Q: What does rev-vdW-DF2 give for a (001)-oriented surface of neighborite (MgNaF3) (8.0 Å thick layer)?
A: The E_vac − E_CBM is 2.35 eV.